We ran DFT-LDA on the wurtzite SnC(11-20) surface (slab thickness 5.3 Å, H-passivated) and found that its E_vac − E_CBM is 2.26 eV. When a fluorine atom occupying an oxygen lattice site in PdCoOS (R3m, rhombohedral) (on 1 of 7 sublattice sites) is calculated with GGA-PBEsol, the near-Fermi-level density of states (DOS, window half-width ≈ 0.4 eV) is 0.462 states/eV per atom. When an ultrathin sheet of AlBP2 is calculated with PBE+D3, the E_vac − E_CBM is 3.53 eV. We ran WC on a neutral vacancy on the zirconium sublattice (site 1 of 2) in HfZr3O8 (Amm2, orthorhombic) (24-atom supercell) and found that its M_tot per cell is 4 Bohr magnetons and its maximum atom-resolved spin moment is 0.702 Bohr magnetons. We ran HSE06@PBE on Si substituting for Ge in CdGeO3 (R-3c) (1 in 8) and found that its theoretical largest spacing between adjacent energy levels near the Fermi level is 2.902 eV and its theoretical HOMO-LUMO gap is 2.902 eV. When a zinc atom occupying a lithium lattice site in LiAg3 (P63/mmc, hexagonal) (25% Zn-doped, under +3% (0001) epitaxial strain) is calculated with GGA-PBEsol, the cell length a is 5.802 Å, the lattice constant c is 4.529 Å, the average bond length at the dopant site (12 nearest neighbors) is 2.847 Å and the relative variation of the volume per atom is -0.223 %. We ran GGA-PBE on Ta2WTiSi4 (Pmm2, orthorhombic) and found that its cell length a is 3.034 Å, its cell length b is 8.006 Å and its lattice constant c is 5.108 Å. When Cu2Ag3Al (P2/m) is calculated with GGA-PBE, the V/N is 15.4 Å^3/atom. When the (010) surface of AlIn5As6 (Cm) (19.1 Å film) is calculated with GGA-PBEsol, the E_vac − E_CBM is 4.39 eV. When the In2AlP2As(11-20) surface (P3m1, trigonal) (8.2 Å slab) is calculated with GGA-PBEsol, the surface energy σ is 0.65 J m⁻². When the antifluorite Li2S(111) surface (9.9 Å slab) is calculated with DFT-LDA, the IP is 4.83 eV. We ran GGA-PBEsol on ZrNbN2 (P-6m2, hexagonal) and found that its near-Fermi-level density of states (DOS, window half-width ≈ 0.4 eV) is 0.379 states/eV per atom. When Sc4Y2AlGaN8 (Fmmm, orthorhombic) is calculated with PET-OMAD-S (machine-learned potential), the V/N is 11.4 Å^3/atom. We ran r²SCAN on Hf3Ti3C2N4 (Cm, monoclinic) and found that its near-Fermi-level density of states (DOS, window half-width ≈ 0.4 eV) is 0.295 states/eV per atom. When Al4NAs3 (I-42m, tetragonal) is calculated with r²SCAN (remark: doubtful), the harmonic average of the effective mass of holes over crystal directions is 0.582 m₀. When Cs2GeCl6 (Fm-3m, cubic) is calculated with HSE, the theoretical minimum vertical band gap is 3.517 eV.